r2SCAN+rVV10 predicts that an oxygen interstitial defect in ordered Ga$_{0.5}$Al$_{0.5}$Sb (space group P-4m2) (atomically ordered alloy) has a r$_{min}$(O–Al), charge state q = 0 of 1.69 Å and a r$_{min}$(O–Al), charge state q = -2 of 1.82 Å.